First-principles data

Calculations on the reaction AlCl2* + NiCl2* → AlCl3* + NiCl* on the Al/Ni-terminated NiAl(110) surface with rev-vdW-DF2 (remark: the saddle is only one stage's, and another may be higher; DFT didn't follow the whole path) yield a TS Ni···Cl distance (bond cleavage) of 4.17 Å, a d(Al–Cl) at the transition state for the incipient bond of 2.17 Å, a modulus of the imaginary harmonic frequency of the transition structure on a rigid slab of 24 cm^-1, a net QTAIM charge on the adsorbate in the transition state of -1.40 e and a ΔZPE‡ (forward) of 0.00 eV.